DFT results

| Compound | Space group | System | Functional | Remark | Result |
|---|---|---|---|---|---|
| Pb₂MnTeO₆ | Fm-3m | - | vdW-DF2 | not the ground state; doubtful | V/N 14 Å3/atom |
| Ge5SSe2Te2 | R3m | - | MACE-MPA-0 (machine-learned potential) | without LO-TO splitting | highest-frequency Γ mode without LO–TO splitting 198 cm-1 |
| SnBiTe₃ | R-3 | - | rVV10 | - | V/N 37 Å3/atom |
| CaB₂HfO₆ | R-3c | -3.6% (0001) biaxial strain | SevenNet-0 (machine-learned potential) | - | E(ε) − E(0) 21.89 meV per atom; avg. in-plane stress (+ = tension) -8.519 GPa |
| copper zinc tin sulfide | I-4 | - | LDA | - | calculated direct band gap 0.172 eV |
| rutile (titania) | - | - | GGA-PBEsol | - | lowest optical-branch frequency at the BZ center (negative for an imaginary mode) 65.36 cm-1 |
| ordered BaS₀.₅Se₀.₅ | R-3m | - | r²SCAN | - | GH 24.31 GPa; isotropic Young's modulus in the Voigt–Reuss–Hill (VRH) scheme 60.78 GPa; elastic modulus C11 70.94 GPa; elastic modulus C12 21.82 GPa; elastic modulus C13 28.76 GPa |
| MnMo₄ | R-3m | - | WC | not the ground state | total magnetic moment per atom 0.4 μ_B/atom |
| SrIrZn | Imma | - | r²SCAN | - | density 9.817 g/cc; mean distance to the closest neighbouring atom 2.840 angstrom; cell parameter a 5.462 angstrom; b-axis lattice constant 5.734 angstrom; unit-cell parameter c 7.458 angstrom; average distance from the Ir site to its 12 nearest neighbors 2.979 angstrom |
| GaAlPSb | P-4m2 | - | r²SCAN | - | cell parameter a 4.103 angstrom; unit-cell parameter c 11.64 angstrom; density 4.228 g/cc; mean distance to the closest neighbouring atom 2.471 angstrom; shortest bond length from Sb to its first coordination sphere 2.602 angstrom; maximum distance from Sb to its first-shell neighbors 2.618 angstrom |
| hexagonal cesium trichlorovanadate(II) | - | - | HSE | not the ground state | lowest optical-branch frequency at the BZ center (negative for an imaginary mode) 27.26 cm-1 |
| Al₂BiSe | R-3m | - | GGA-PBEsol | without LO-TO splitting | highest-frequency Γ mode without LO–TO splitting 253 cm-1 |
| SrMg₅Bi₄ | P-3m1 | - | vdW-DF | - | V/N 32 Å3/atom |
| CdPbSSe | P3m1 | - | LDA | - | V/N 30 Å3/atom |
| CrAl₃ | I4/mmm | - | HSE | not the ground state | total magnetic moment per atom 0.7 μ_B/atom |
| K₂CaCd₂Te₄ | C2/m | - | evGW0@PBEsol | - | calculated direct band gap 2.272 eV |